Calculated properties

1. KBaHfTaO6 (P4/nmm): r2SCAN meta-GGA energy of formation -3.3 eV/atom
2. Al2C (R-3m): r2SCAN meta-GGA energy of formation 0.1 eV/atom
3. MgO3Se (Pnma): r2SCAN+rVV10 energy of formation -1.8 eV/atom; vs lab value: MgO3Se (phase not stated): formation enthalpy = -899.75 kJ/mol (298 K)
4. Ga2GeMgN4 (R-3): r2SCAN meta-GGA energy of formation -0.4 eV/atom
5. Ti5N2 (C2/c): r2SCAN meta-GGA energy of formation -1.2 eV/atom
6. BiMgSb2 (P2_1/m): r2SCAN+rVV10 energy of formation -0.1 eV/atom
7. Be4HfN4 (I4/m): r2SCAN meta-GGA energy of formation -1.2 eV/atom
8. BiGaO3 (R3c): HSE06 hybrid DFT energy of formation -1.5 eV/atom
9. CdMn2O4Zn (I-4): r2SCAN+U energy of formation -1.7 eV/atom
10. AlGaNa2Sn4 (P2_1): r2SCAN meta-GGA energy of formation -0.2 eV/atom
11. HgTe4 (P3121): r2SCAN+rVV10 energy of formation -0.1 eV/atom
12. orthorhombic GeN2Zn (Pna2_1): r2SCAN meta-GGA energy of formation -0.3 eV/atom
13. BMgPd3 (R-3c): r2SCAN meta-GGA energy of formation -0.5 eV/atom
14. LiSb3O8 (P21/c): r2SCAN meta-GGA energy of formation -1.6 eV/atom
15. BaBi3BrO4Se (P4/nmm): r2SCAN meta-GGA energy of formation -1.6 eV/atom
16. RbHf2TaO7 (Pnma): r2SCANh energy of formation -3.3 eV/atom